Simulation summary

Formula	Case	Method	Remark	Result
Co (0001), bare	reaction HfI4 → HfI3* + I*, 0.84 nm² cell	optB88-vdW//r²SCAN+rVV10	r2SCAN+rVV10 missed its lab check on barriers	activation barrier relative to the adsorbed state 0.27 eV; TS energy relative to separated reactants -3.59 eV
wurtzite CoO(0001) with 5.7 bridging OH per nm² (a model of cobalt's native oxide)	reaction BuSH → SBu* + H* (by S-H scission; BuSH = butanethiol), 1.40 nm² cell	r²SCAN+rVV10	this method missed its lab check on barriers; a lower path may exist; an unconfirmed saddle; includes a rearrangement of the surface	activation barrier relative to the adsorbed state 0.21 eV
Cl-terminated Si0.5Ge0.5(100)-(2×1) with one Cl per dimer atom	etch step Cl2(g) → Cl (on the site's neighbour Ge and the site's own Ge) + Cl (on the site's own Ge), with the surface's Ge-Ge parted (the first reaction of Cl2 near the Ge-Si back bond of (*Ge)(*Si)GeCl2; once the site has reacted with 1 Cl2), at a site with one Ge that starts bonded to Cl at 2.18, Cl at 2.27, Si at 2.44 and Ge at 2.52 Å, 1.22 nm² cell	r²SCAN+rVV10	this method missed its lab check on barriers; another bond may react more easily; includes the strain of a crowded layer; one random arrangement of the alloy	E_a (from the adsorbed state) 0.56 eV; barrier height relative to the separated reactants 0.34 eV; E_a,rev 2.26 eV; overall E_a (max. rise from any state to a later state) 0.56 eV
(3 NH2 + 1 NH3) per 4 top Al atoms on AlN(0001)	reaction N-H* + Hf(MeCp)2Me2 → N-Hf(MeCp)Me2* + MeCpH (Hf(MeCp)2Me2 = dimethylbis(methylcyclopentadienyl)hafnium), 1.00 nm² cell	optB88-vdW//r²SCAN+rVV10	r2SCAN+rVV10 missed its lab check on barriers; a higher saddle may lie on the way; a lower path may exist; crowded by its periodic images; the polar slab has an unscreened field	activation barrier relative to the adsorbed state 2.52 eV; TS energy relative to separated reactants 1.58 eV
amorphous Si3N4 surface with 4.3 F/nm² and 4.3 NH/nm²	etch step (*N)3SiF + HCl(g) → (*N)2SiClF + *NH (HCl breaking the Si-N back bond), at the Si that starts bonded to F at 1.58, N at 1.73, N at 1.77 and N at 1.80 Å, whose 1.77 Å bond breaks, 1.16 nm² cell	RPBE//r²SCAN+rVV10	r2SCAN+rVV10 missed its lab check on barriers; a higher saddle may lie on the way; its edge-sharing tetrahedra may be unusually reactive; one patch of a glass that a learned potential made; one site of one small amorphous model; the saddle covers only a later part of the step; the surface is metastable, as it has a lower form	E_a (from the adsorbed state) 1.17 eV; barrier height relative to the separated reactants 1.11 eV
Si(100)-(2×1):Cl with one Cl per dimer atom	reaction Cl* + AsH3 → AsH2* + HCl, 1.18 nm² cell	ωB97M-V//r²SCAN+rVV10	r2SCAN+rVV10 missed its lab check on barriers	activation barrier relative to the adsorbed state 1.23 eV; TS energy relative to separated reactants 1.06 eV
low-cristobalite SiO2(101) surface with 4.9 Cl per 100 Å²	etch step (*O)3SiCl + HF(g) + HF(g) → (*O)3SiF + HCl(g) + HF(g) (HF replacing Cl, with a second HF as the proton's relay), 1.63 nm² cell	r²SCAN+rVV10	this method missed its lab check on barriers	E_a (from the adsorbed state) 1.12 eV; barrier height relative to the separated reactants 0.45 eV; E_a,rev (from adsorbed products) 1.53 eV
bare W(110)	reaction Mo(PhEt)2 → C16H19Mo* + H* (by C-H scission; Mo(PhEt)2 = bis(ethylbenzene)molybdenum) at a full inhibitor layer of pyridine (bound by pyridine → C5H4N* + ½ H2; 4.7 per nm²), 1.48 nm² cell	optB88-vdW//r²SCAN+rVV10	not checked against measurements; the inhibitors move aside, over an unknown barrier	activation barrier relative to the adsorbed state 2.21 eV